DFT results

- K$_4$CuIn$_5$Se$_{10}$ in C2: r2SCAN+rVV10 energy of formation -0.94 eV per atom
- Nb$_2$RuS$_6$ in Cm: DFT-r2SCAN shear modulus 23 GPa, Young's modulus 58 GPa